formula & symmetry & system & theory & remark & ²⁹Si isotropic hyperfine coupling constant [MHz] & silicon-29 dipolar hyperfine coupling constant (A∥ − A$_{iso}$)/2 [MHz] \\
\hline
diamond cubic Si & Fd-3m & interstitial As, charge 0, spin 1/2, about Cs symmetry, nucleus: Si with 4 Si at 2.36 to 2.39 Å, 3.04 Å from the atom with the most spin, mean of 2 alike & DD-PBE0 on HSE06 geometries & the isotropic part lacks core polarization & -64.1 & -1.32 \\